Cr-Fe compound CrFe$_{7}$ in #225 | r2SCAN | atomic volume 12.2 Å^3/atom